HSE06 hybrid DFT run on 4H-SiC, Cl_{C}–Nᵢ, 4H polytype, charge -1, spin 1/2, on the hexagonal site of C, about Cs symmetry, nucleus: N with 3 Si at 1.77 to 1.85 Å, part of the defect, 4.09 Å from the atom with the most spin finished: isotropic ¹⁴N hyperfine coupling a = 1.11 MHz, axial ¹⁴N hyperfine coupling b (A∥ = a + 2b) = 0.26 MHz, quadrupole coupling eQVzz/h of ¹⁴N = -2.16 MHz, field-gradient asymmetry η = 0.11, net spin on the atom (in its Voronoi cell) = 0.004 electrons, net p spin on the atom (in its PAW sphere) = 0.003 electrons
G0W0@ωB97X-D3(BJ)//ωB97X-D3(BJ) run on gaseous SnMe3(dmae), name: (2-dimethylaminoethoxo)trimethyltin (remark: not checked against measurements) finished: binding energy of occupied level 14 (counted from the highest, with levels of like energy grouped) = 15.3 eV, binding energy of occupied level 15 (counted from the highest, with levels of like energy grouped) = 16.0 eV, binding energy of occupied level 16 (counted from the highest, with levels of like energy grouped) = 16.5 eV, binding energy of occupied level 17 (counted from the highest, with levels of like energy grouped) = 19.2 eV, binding energy of occupied level 18 (counted from the highest, with levels of like energy grouped) = 20.9 eV, binding energy of occupied level 19 (counted from the highest, with levels of like energy grouped) = 21.7 eV
harmonic transition-state theory on optB88-vdW//rev-vdW-DF2 run on reaction Ru(CH2CHCH2)2(cod)* → Ru(CH2CHCH2)(CH2CHCH)(cod)* + H* on Ru(0001) precovered with 10.1 H per nm², 1.59 nm² cell, cod: 1,5-cyclooctadiene (remark: the same calculation in rev-vdW-DF2 missed its lab check on clean surfaces' barriers; the search may have missed a lower arrangement of the layer; the barrier may be too low, as DFT didn't follow the whole path; any barrier to entering the layer is left out; may be too fast, as any rise to the separated fragments isn't counted) finished: log10 of the reaction probability per collision from the gas (300 °C, if the layer doesn't block it) = 0.0
optB88-vdW//rev-vdW-DF2 run on CH₃NH* dissociation to CH₂NH* + H* on the RuAl(110) surface exposing both Al and Ru (remark: the same calculation in rev-vdW-DF2 missed its lab check) finished: activation barrier from the adsorbed reactant = 0.54 eV
harmonic transition-state theory on RPBE//rev-vdW-DF2 run on reaction Mo(CH2CHCH2)Cp(CO)2* + O* → Mo(cyclo[CCHCHCHCH])(CH2CHCH2)(CO)2* + OH* on Mo(110) (remark: an adsorbate's ring lies on the surface, and has nearly left its metal) finished: log10 of the backward rate constant in s⁻¹ (300 °C, per site at unit coverages) = -0.2
r²SCAN+rVV10 run on α-cristobalite SiO2(101) with 4.9 single silanols per nm², band of the O-H stretch of OH bonded to Hf and Si (one mode per cell) at the reacting site after the step O-Hf(OMe)3* → O-HfH(OMe)2* + H2C=O (earlier: Hf(OMe)4 monomer binds at O-H and loses OMe as MeOH), 1.6 nm² cell (remark: such values missed their lab check in r2SCAN+rVV10; the product may have lower forms) finished: harmonic wavenumber = 3694 cm-1, anharmonic wavenumber (Morse estimate) = 3503 cm-1, harmonic wavenumber with D in place of H = 2689 cm-1
HSE06 on r²SCAN geometries run on amorphous Ga-Zn oxide (Ga:Zn = 1:5), Zn atom (bonded to 4 O at 1.93 to 2.16 Å), defect-free, quenched sample 3 (remark: such values missed their lab check; a learned potential made the glass) finished: quadrupole coupling C_Q of ⁶⁷Zn = 30.7 MHz
r²SCAN ΔSCF on r²SCAN+rVV10 geometries run on pristine monoclinic HfO₂(1̄11), Cl atom (in Cl2P; bonded to P, and to Hf of the surface; one of 2 alike) of reacted PCl3 (split into Cl2P (on Hf and O) and Cl (on Hf)), adsorbate coverage of 0.76 per nm² (remark: its lab check passed, but had no case like this; other products may be lower) finished: core-level Cl 2p3/2 binding energy (from the vacuum level of the adsorbate-free surface, calibrated to one measured line) = 204.93 eV
HSE06 ΔSCF on r²SCAN+rVV10 geometries run on pristine monoclinic ZrO₂(1̄11), F atom (bonded to Xe, and to Zr of the surface) of intact adsorbed XeF2, adsorbate coverage of 0.75 per nm² (remark: not checked against measurements; at best metastable, as a reacted form is lower; less sure, as electrons probably drifted into a level that the hole pulls down) finished: core-level F 1s binding-energy shift (relative to F bonded to Xe in gaseous XeF2) = -0.76 eV
r2SCAN meta-GGA run on C in Fd3̄m, cubic, V_{C}–V_{C}, overall spin moment 1 μB when the defect charge is +1, 2 μB when it is 0 (remark: the spin is unsure; a real capture probably passes through an excited state; from an extrapolated curve; such barriers missed their lab check, and real ones can be far lower) finished: classical capture barrier from the configuration-coordinate curves (hole capture at charge 0) = 1.08 eV
r²SCAN on r²SCAN+rVV10 geometries run on F-substituted 2H-MoTe₂ (P63/mmc, 1% of Te replaced, N_F = 2.6×10²⁰ cm⁻³), 3D bulk layered phase, charge-neutral ordered dopants, undoped r2SCAN+rVV10 cell, dopant site with only a mirror plane (m), no spin-orbit (remark: not checked against measurements; another form is close in energy, and other methods may prefer it) finished: dopant scattering potential for electrons (rms matrix element times cell volume, between states 0.71 Å⁻¹ apart and 0.00 eV from the band edge) = 24 eV Å³
a mean-field microkinetic model on RPBE//rev-vdW-DF2 (worse than guessing on published processes) run on Ir growth on Ir(100) by thermal ALD with alternating Ir(C2H4)2Cp and O₃ pulses, doses: 10 Pa for 2 s then 100 Pa for 10 s, with 5 s purges (remark: this model missed its lab check; the model has no sink for the precursor's carbon, so any that stays limits growth; etching; that may be false, as this functional puts deposition too far uphill; etching may be this functional's error) finished: net Ir growth per cycle (100 °C) = -1500 atoms/nm², net Ir growth per cycle (200 °C) = -1.5e+07 atoms/nm², net Ir growth per cycle (300 °C) = -1.2e+07 atoms/nm², net Ir growth per cycle (400 °C) = -1e+07 atoms/nm²
HSE06 + one-dimensional multiphonon theory run on beta-Si₃N₄, Ge_{Si}–P_{Si}, total spin moment of 1 μB in the 0 charge state and 0 μB in the -1 charge state, with a metastable structure in the -1 charge state (remark: one charge is never the lowest (negative U); from an extrapolated curve; other routes probably dominate; such values missed their lab check badly, and real capture can be far faster) finished: direct multiphonon capture cross-section at 300 K (hole capture at charge -1) = 2.8e-23 cm², direct multiphonon capture cross-section at 150 K (hole capture at charge -1) = 5.5e-24 cm², direct multiphonon capture cross-section at 450 K (hole capture at charge -1) = 2.2e-22 cm², direct multiphonon capture coefficient at 300 K (hole capture at charge -1) = 3.2e-16 cm³/s, activation energy of the capture cross-section near 300 K (hole capture at charge -1) = 0.11 eV
r²SCAN on HSE06 geometries run on HfZrO4 in Pc, Al on Zr's site next to W on Hf's site, polar orthorhombic phase, Hf and Zr in alternate (001) planes, charge -2, spin 3/2, about C1 symmetry, nucleus: Zr with 7 O at 2.05 to 2.24 Å, 3.42 Å from the atom with the most spin (remark: hardly checked against measurements for such a metal; the isotropic part is numerically unsure by about 3 MHz; the isotropic part lacks core polarization; in a test radical the isotropic part was over 25% off the all-electron value) finished: isotropic ⁹¹Zr hyperfine coupling a = -5.12 MHz
r2SCAN meta-GGA run on a-In–Ga–Zn–O with cation ratio In:Ga:Zn = 3:1:1, Zn atom (bonded to 3 O and 1 H; to 4 O without the defect; 1.82 Å from the defect) at an O vacancy holding one H (charge +1; as H on metal; the missing O was bonded to 2 In and 2 Zn; nearest metals Zn at 1.9 Å, Zn at 1.9 Å, In at 2.1 Å, In at 2.5 Å and Zn at 3.7 Å) (remark: such values missed their lab check; a learned potential made the glass) finished: quadrupole coupling C_Q of ⁶⁷Zn = 28.9 MHz, field-gradient asymmetry η = 0.18
DD-PBE0 on HSE06 geometries run on ZB InP, P_{In}–P_{In}, charge -1, spin 1/2, about C1 symmetry, nucleus: P with 2 P at 2.23 to 2.24 Å, part of the defect and with the most spin (remark: this charge is never the stable one; the isotropic part lacks core polarization) finished: isotropic ³¹P hyperfine coupling a = 498 MHz, axial ³¹P hyperfine coupling b (A∥ = a + 2b) = 130 MHz
LDA on r²SCAN+rVV10 geometries run on MFM capacitor at V = 0 (film: Pca21 ZrO₂ (001), both electrodes: W (110)), 8 cation planes thick, bcc W strained to fit the film, abrupt single-domain model, polarization counted from cubic fluorite, with 1/2 H added for each outermost cation at its top interface (remark: not checked against measurements) finished: difference between the polarities in the two interfaces' mean electron barrier (polarized up minus down) = -0.08 eV, energy difference between the polarities (polarized up minus down) = -0.10 J/m²
rev-vdW-DF2//r²SCAN+rVV10 run on α-AlF₃(011̄2) at its sixfold-coordinated site, ligand transfer F* + SnCl4 → Cl* + SnFCl3, which hands Cl to a top Al atom (originally bonded to 6 F), 1.92 nm² supercell (remark: not checked against measurements) finished: adsorption energy before reaction (negative if bound) = -1.11 eV, reaction energy (from the separated reactants to the separated products) = 0.68 eV, reaction energy (from the separated reactants to the adsorbed products, before desorption) = -1.00 eV, desorption energy of the gaseous product = 1.67 eV
G0W0@ωB97X-D3(BJ)//ωB97X-D3(BJ) run on gaseous Sb(SiMe3)Cl2, name: dichloro(trimethylsilyl)antimony (remark: not checked against measurements) finished: binding energy of occupied level 2 (counted from the highest, with levels of like energy grouped) = 10.9 eV, binding energy of occupied level 3 (counted from the highest, with levels of like energy grouped) = 11.3 eV, binding energy of occupied level 4 (counted from the highest, with levels of like energy grouped) = 11.4 eV, binding energy of occupied level 5 (counted from the highest, with levels of like energy grouped) = 11.5 eV, binding energy of occupied level 6 (counted from the highest, with levels of like energy grouped) = 12.1 eV, binding energy of occupied level 7 (counted from the highest, with levels of like energy grouped) = 12.4 eV
HSE06 hybrid DFT run on interstitial H near the Al₂SiO₅/GaN(0001) interface, defect 3.9 Å deep in GaN from interface 1, gallium face (0001) in contact with Al₂SiO₅, attached to 1 N when its charge is +1 and 3 Ga when it is -1 (remark: one site in one model; the H stays a proton, with its electrons on the stack's own atoms; its depth differs with its charge; this method missed its lab check) finished: effective correlation energy U (charge 0) = -1.37 eV
PBEsol on HSE06 geometries run on beta-Ga₂O₃ in C2/m, monoclinic, Ca_{Ga}–Li_{Ga}, charge -2, spin 1/2, on the Ga site with 4 O at a mean 1.84 Å and the Ga site with 6 O at a mean 2.00 Å, about C1 symmetry, nucleus: Ga with 6 O at 1.84 to 2.12 Å, 4.14 Å from the atom with the most spin (remark: the isotropic part lacks core polarization) finished: isotropic ⁶⁹Ga hyperfine coupling a = -16.3 MHz, axial ⁶⁹Ga hyperfine coupling b (A∥ = a + 2b) = 1.23 MHz
r2SCAN meta-GGA run on amorphous gallium zinc oxide with an atomic Ga:Zn ratio of 5:1, Ga atom (bonded to 4 O; 3.73 Å from the defect) at interstitial H (charge -1; as a hydroxyl; nearest metals Zn at 2.5 Å, Ga at 2.5 Å, Ga at 2.5 Å, Ga at 2.6 Å and Ga at 2.8 Å) (remark: not checked against measurements; a learned potential made the glass; metals trap two of the electrons; includes a lasting rearrangement of the glass; without the cell's charged background, about 0.2 eV higher per unit of positive charge; with the core hole its sign may differ) finished: initial-state Ga 1s binding-energy shift (relative to its element's mean in the defect-free film) = 0.05 eV, initial-state Ga 1s binding-energy shift (relative to the same atom without the defect) = -0.09 eV
PBEsol on rescaled r²SCAN geometries run on TiSi in Pnma, orthorhombic, bromine trapped by the silicon vacancy, Br neighbouring 5 Ti and 2 Si, vacancy creation included, Br from HBr precursor giving off H₂, Si removed to its elemental phase (remark: not checked against measurements) finished: solution energy (without zero-point energy) = 3.22 eV, solution energy (with zero-point energy from r2SCAN) = 3.23 eV
r²SCAN+rVV10 run on AlN:Li,Si (2.08 and 4.17 cat%, respectively), layered hexagonal structure with the layers fixed flat, zero stress, one Al₄₅Si₂LiN₄₈ special quasirandom structure (SQS) (remark: not checked against measurements) finished: lattice constant a = 3.284 Å, lattice constant c = 4.131 Å
RPBE//r²SCAN+rVV10 run on Ni(111) with an adatom, reaction Ni* + CO(g) → Ni(CO)* at the added Ni atom (originally bonded to 3 Ni), 1.30 nm² cell (remark: not checked against measurements) finished: reaction energy of the ligand's uptake = -1.14 eV
rev-vdW-DF2 run on elementary step Si₃H₈* ⟶ SiH₃SiH₂* + SiH₃* on NiSi₂(111) (Si termination) precovered with 5.2 CH₂CHCH₂/nm², supercell area of 1.15 nm² (remark: this method missed its lab check on clean surfaces' barriers; the surface itself rearranges; the layer rearranges into a higher form than its reference, and a lower one may exist; the layer has a lower arrangement that the search missed; the search may have missed a lower arrangement of the layer; no saddle, and the path may rise further) finished: energy of the proposed path's top above the separately adsorbed products = 2.62 eV
DFT (PBEsol) run on diffusion of the pair of substitutional Si and a vacancy on Cu sites along the (112)[1-10] symmetric tilt grain boundary in θ-CuAl2 (remark: not checked against measurements) finished: segregation energy from the same defect in bulk CuAl2 (negative if bound) = -0.47 eV
DD-r²SCAN run on α-Al₂O₃ in R3̄c, rhombohedral, As_{O}, total spin moment of 0 μB in the +3 charge state and 1 μB in the +2 charge state, with a metastable structure in the +3 charge state (remark: it has rearranged away from the named sites; one charge is never the lowest (negative U); such values missed their lab check) finished: emission width at 0 K (electron capture at charge +3) = 0.77 eV, emission width at 0 K (hole capture at charge +2) = 0.65 eV
r2SCAN meta-GGA run on Ru_Si substitutional defect at the coincidence-site interface of tetragonal-phase WSi₂(110) and Ti-terminated TiN(111), areal solute density 1/0.71 nm⁻², commensurate 4:9 surface cells, θ = 0.2°, ε(TiN) = 1.2%, 0.4% (remark: not checked against measurements; an idealized interface, with no sites tried inside the TiN) finished: segregation energy from a substitutional site in bulk WSi2 (negative if bound) (most stable site) = -2.55 eV
r²SCAN+rVV10 run on Si dangling-bond site (neighbours: two C, one O) near the SiO₂-on-3C-SiC(001) interface, 0.8 Å into the 3C-SiC from interface 2, total charge 0, reaction: Si• + H2 → Si-H + H (remark: one path at one site in one model; the same calculation in HSE06 missed its lab check) finished: energy of the initial state relative to the neutral dangling bond alone and H2 in the gas = -0.13 eV, energy of the transition state relative to the neutral dangling bond alone and H2 in the gas = 1.14 eV, energy of the final state relative to the neutral dangling bond alone and H2 in the gas = 1.09 eV, reaction energy from separated reactants to separated products = 1.25 eV
r²SCAN with HSE06 band edges run on diamond-cubic Ge in Fd3̄m, cubic, Nb_{Ge} (remark: an unsure finite-size correction; unreliable, as a larger cell changes the relaxation energy greatly; this method missed its lab check on levels) finished: relaxation energy (electron capture at charge 0) = 0.16 eV, mean phonon energy (electron capture at charge 0) = 22 meV
ωB97M-V//r²SCAN+rVV10 run on glassy HfF₄, ligand transfer F* + SiHCl(CH3)2 → H* + SiFCl(CH3)2, which hands H to a top Hf atom (originally bonded to 6 F), 1.39 nm² supercell (remark: r2SCAN+rVV10 missed its lab check on barriers; one site of one small amorphous model) finished: activation barrier (from the adsorbed state) = 1.29 eV, transition-state energy (relative to the separated reactants) = 0.41 eV, reverse barrier (from the adsorbed products) = 0.38 eV, overall barrier (largest rise from any state to a later one, desorption included) = 1.67 eV